First-principles data

HSE06-D3(BJ)//r2SCAN+rVV10 gives a neutral N atom on Si's site in Si(001)-(2×1):H at −3.0% in-plane strain (cell area 2.22 nm²) (remark: r2SCAN+rVV10 missed its lab check; includes a rearrangement of the surface) an E_seg (9th → 3rd atomic layer, between the dimer rows), negative when favorable of 0.26 eV, an E_seg(9→3, under a dimer row), negative if favourable of -0.56 eV, a ΔE_seg, 9th-to-4th-layer inter-row site, negative = favorable of 0.16 eV and an E_seg(9→6), negative if favourable of 0.01 eV.